DFT results

Task: estimate the HSE06 ΔSCF on r2SCAN geometries result for the metal atom (of those within 4 Å) whose 1s level changes most at interstitial H (charge +1) in amorphous indium zinc oxide with an atomic In:Zn ratio of 5:1 (remark: not checked against measurements; a learned potential made the glass; some sites include a lasting rearrangement of the glass).
Answer: scatter (1σ) of the core-level In 3d binding-energy shift (over 21 sites where that is In) 0.25 eV and scatter (1σ) of the core-level Zn 2p binding-energy shift (over 7 sites where that is Zn) 0.38 eV